Within r2SCAN, a Zn atom (neighbours O at 1.89, 1.95, 2.01 and 2.04 Å; nearest metal In at 2.99 Å; 3.77 Å from the defect) at interstitial H (charge +1; as a hydroxyl; nearest metals Ga at 2.3 Å, In at 2.6 Å, Ga at 2.6 Å, Zn at 2.7 Å and Ga at 2.9 Å) in a-InGaZnO₄ (remark: not checked against measurements; a learned potential made the glass; without the cell's charged background, about 0.2 eV higher per unit of positive charge; with the core hole its sign may differ) is found to have an initial-state zinc 1s core-electron binding energy minus its mean value in the film without defects of -0.08 eV and an initial-state Zn 1s core-level shift (CLS) from the same atom's binding energy in the pristine structure of 0.36 eV.